WSe₂ (2H polytype, P63/mmc) containing 3.2×10²⁰ Br atoms per cm³ on 1% of its Se lattice sites (layered bulk crystal, periodically repeated neutral dopants, lattice parameters fixed at the undoped r2SCAN+rVV10 values) was studied in r2SCAN on r2SCAN+rVV10 geometries (remark: not checked against measurements), where its SOC correction to E_F − E_C in a rigid-band model of the pristine host at equal electron density equals -0.003 eV.

Within r2SCAN+rVV10, a surface Al atom (bonded to 3 N, and to Cl of the adsorbate; 1.8 Å below the adsorbate-free surface's top heavy atom) beside intact adsorbed SiMe3Cl on (0001) surface of AlN with three fluorine atoms for every four outermost aluminum atoms (coverage = 1.00/nm2) (remark: the slab has an unscreened polarization field; at best metastable, as a reacted form is lower; a bond of the surface opens) is found to have a distance from Al to its nearest bonded N neighbour of 1.85 Å, a distance from Al to its farthest bonded N neighbor of 1.90 Å and an Al–Cl bond length to the adsorbate of 2.33 Å.

Within HISS, a C dangling bond (backed by three C, a C on a Si site of the top layer) with As in place of the C near the interface of SiO2 on the polar faces of 4H-SiC (model 4) (1.1 Å deep in 4H-SiC, interface 1, Si-face (0001) 4H-SiC/SiO₂) (remark: one site in one model; not checked against measurements) is found to have a passivation reaction energy (negative if exothermic) exchanging atoms with grey As and graphite (Fermi level at mid-gap of 4H-SiC) of -2.69 eV.

Within r2SCAN+rVV10 on rev-vdW-DF2 geometries, an ordered monolayer of the sulfonic acid C6H6O3S (R-SO3H → RSO3* + ½ H2, R = phenyl) on bare (111)-oriented rhodium surface (4.6 molecules per square nanometre, with 2 in the computational cell) (remark: this kind of calculation missed its lab check; such changes were mostly too negative) is found to have a ΔΦ of -2.74 eV.

surface-bound atomic fluorine on molybdenum (111) (F adlayer at 5.8 at./nm² (3 at./cell), energetically preferred site of the most weakly held atom, rest of the layer still on the surface) was studied in rev-vdW-DF2 (remark: metastable, as a structure with another adatom moved lies lower), where its Δz of F from the topmost clean-surface atoms (positive outward) equals 1.36 Å, its nearest-neighbor F–Mo distance equals 2.09 Å, its distance between F and its nearest F neighbour in the adsorbed layer equals 4.45 Å and its partial charge on F from Bader analysis equals -0.71 e.

An O atom (neighbours Zn at 1.92 Å (which has 4 O), In at 2.10 Å (6 O), In at 2.15 Å (6 O), In at 2.25 Å (6 O)) in amorphous InGaZnO_x (In/Ga/Zn molar ratio 2/1/3) (defect-free, quenched sample 1, rearranged to a lower-energy structure, broadened by 1 eV, energy axis aligned to the experimental ZnO peak) was studied in LAK with a full core hole on r2SCAN geometries (remark: not checked against measurements; a learned potential made the glass), where its O K-edge XAS peak cross-section (1st of 2 peaks) equals 1.06 Mb and its O K-edge XAS peak cross-section (peak 2 of 2) equals 0.70 Mb.

Within transition-state theory with Eckart tunneling on ωB97M-V//ωB97X-D3(BJ), the gas-phase abstraction reaction of Pt(CH₃)₂(CO)₂ with CH₃ to give Pt(CH₂)(CH₃)(CO)₂ and CH₄ (remark: not checked against measurements) is found to have a common logarithm of the high-pressure limiting rate coefficient in cm³ molecule⁻¹ s⁻¹ at 100 °C of -19.0, a common logarithm of the high-pressure limiting rate coefficient in cm³ molecule⁻¹ s⁻¹ at 200 °C of -17.9, a common logarithm of the high-pressure limiting rate coefficient in cm³ molecule⁻¹ s⁻¹ at 300 °C of -17.1 and a common logarithm of the high-pressure limiting rate coefficient in cm³ molecule⁻¹ s⁻¹ at 400 °C of -16.5.

A Zn atom (bonded to 5 O; 3.49 Å from the defect) at an O vacancy (charge 0; the missing O was bonded to 3 In; nearest metals In at 1.9 Å, In at 1.9 Å, In at 2.3 Å, Zn at 3.5 Å and Zn at 3.5 Å) in amorphous InGaZnO_x (In/Ga/Zn molar ratio 3/1/2) was studied in r²SCAN (remark: not checked against measurements; a learned potential made the glass; with the core hole its sign may differ), where its initial-state Zn 1s binding energy relative to the average for zinc in the defect-free film equals 0.06 eV and its initial-state ΔBE(Zn 1s) vs. the same atom without the defect equals -0.02 eV.